Simulation summary

Ti₄AlAsN₂ (P-6m2) / DFT-r2SCAN / a 3.086 Å / unit-cell parameter c 12.64 Å
IrCoNiAl₃ (P3m1) / MS-B86bl / electronic density of states near the Fermi level (within about 0.4 eV) 0.291 states/eV per atom / spin polarization near the Fermi level 32.38 % / highest spin magnetic moment among all atomic sites 1.049 μ_B
211 MAX phase Ti₂AlC, Bi-on-Ti substitution, 1 in 16 / PET-OMAD-S (machine-learned potential) / ΔE_sub 4.90 eV
Zr₂AlSi₂ (P-1), Zn-on-Al substitution, 1 in 6 / DFT-r2SCAN / a 5.235 Å / unit-cell edge length b 5.324 Å / unit-cell parameter c 7.236 Å / mean distance between the dopant and its 4 nearest neighbours 2.511 Å / ΔV_atom/V_atom -0.226 %
ZrTe2 (C2/m), (010) surface, 7.7 Å film / r²SCAN+SOC / workfunction 4.99 eV
anti-Th3P4-type Yb₄As₃, neutral Yb-site vacancy, 28-atom cell / MVS / electronic density of states near the Fermi level (within about 0.4 eV) 0.660 states/eV per atom
Sr₂HfPbO₆ (P2₁/c), (010) slab, 11.8 Å film / SevenNet-0+D3(BJ) (machine-learned potential) / surface energy per unit area 1.28 J m⁻²
CsMnBiCl6 (P312), neutral Cs interstitial, 27-atom cell / DFT-HSE06 / theoretical largest eigenvalue gap in the neighborhood of the Fermi level 2.475 eV / theoretical occupied-unoccupied gap 1.700 eV / total spin moment ms of the cell 14 μ_B / highest spin magnetic moment among all atomic sites 4.535 μ_B
Cd₂Zn₂S₃Te (R3m), (11-20) slab, 8.1 Å film / N12-SX / theoretical band gap 2.53 eV
AlNbCN (P3m1), (11-20) slab, 4.8 Å film / r²SCAN+SOC / workfunction 3.45 eV
Zr₄ZnGaC₂ (P-6m2), (11-20) slab, 4.9 Å film / DFT-r2SCAN / surface energy per unit area 2.00 J m⁻²
Nb₆WIr (Amm2) / AM05 / electronic density of states near the Fermi level (within about 0.4 eV) 0.695 states/eV per atom
cubic CdO2 (Pa-3) / DFT-PBEsol / K0 123 GPa
Ba4SiGe (R-3m), (11-20) surface, 11.1 Å film / DFT-HSE06 / E_vac − E_CBM 2.18 eV
LiTl2GaF6 (P-3m1), (11-20) surface, 5.9 Å film / DFT-HSE06 / E_vac − E_CBM 2.03 eV
Zn₄P₆N₁₂S (I-43m), Sn-on-P substitution, 1 in 12 / DFT-PBEsol / total spin moment ms of the cell 1 μ_B / highest spin magnetic moment among all atomic sites 0.060 μ_B
Y₄Pt₄GaSn₅ (P1) / DFT-PBEsol / average volume per atom 21.3 Å3/atom
Ru₃CuAl₂ (P-3m1), (11-20) slab, 8.4 Å film / DFT-HSE06 / theoretical band gap 0.00 eV
Na₆TeSeH₂ (Fm-3m) / OFR2 / average volume per atom 18.7 Å3/atom
TaNb₃Ni₄ (I4mm) / MACE-MPA-0 (machine-learned potential) / average volume per atom 14.5 Å3/atom
Ba2Sr3Ga5Sn (P-6m2), neutral H interstitial, 33-atom cell, from the pure elements / DFT-r2SCAN / defect formation energy 0.02 eV
Ca₂In₃ (Fdd2), Mg-on-In substitution (site 1 of 2), 1 in 18 / DFT-HSE06 / electronic density of states near the Fermi level (within about 0.4 eV) 0.407 states/eV per atom
Ca₂GaGeAs (P2₁/m), Sb-on-Ge substitution, 1 in 6 / r²SCAN+rVV10 (remark: doubtful: it includes the strain energy of another functional's geometry) / ΔE_sub -0.49 eV
SbTe (P-3m1) / B3LYP (remark: doubtful) / theoretical largest eigenvalue gap in the neighborhood of the Fermi level 0.368 eV / theoretical occupied-unoccupied gap 0.368 eV
Sc₅Si₂Sb (Fmmm), Zr-on-Sc substitution (4-fold site), 1 in 20 / optB88-vdW / electronic density of states near the Fermi level (within about 0.4 eV) 1.212 states/eV per atom
Li₃TaO₄ (lithium orthotantalate) (P2/c), neutral Li-site vacancy (site 4 of 6), 48-atom cell / r²SCAN+SOC / total spin moment ms of the cell 1 μ_B / highest spin magnetic moment among all atomic sites 0.347 μ_B / largest absolute orbital contribution to an atom's magnetic moment 0.003 μ_B
ZnSnO₃ (zinc metastannate) (R3m), isolated sheet, 3 layers / r²SCAN+D3(BJ) (remark: doubtful) / workfunction 5.32 eV
MgIr2O6 (P42/mnm), (001) surface, 13.9 Å film / DFT-r2SCAN / workfunction 5.94 eV
V₂Rh₂In (I4/mmm) / HISS / average volume per atom 14.4 Å3/atom
CaLa₁₃Zr₂ (P4/mmm), far pair / DFT-PBEsol / electronic density of states near the Fermi level (within about 0.4 eV) 1.495 states/eV per atom
Ni₃PtTiSi₃ (Cmm2) / PET-OMat-S (machine-learned potential) / average volume per atom 12.8 Å3/atom
InSn₃Se₄ (P4/mmm), neutral Sn on the Se site (next to 1 In and 5 Sn), 32-atom cell, from the pure elements / r²SCAN+SOC (remark: doubtful: it includes the strain energy of another functional's geometry) / defect formation energy 1.63 eV